DFT results

## monoclinic Rb2AuCuSe2 (space group #12), +1% uniaxial strain along [001]
DFT (LDA) results
atomic volume: 31.2 A^3/atom

## B20 PtAl, +0.8% biaxial strain in the (111) plane
PBEsol+SOC results
N(E) within ~0.2 eV of EF: 0.212 states/eV per atom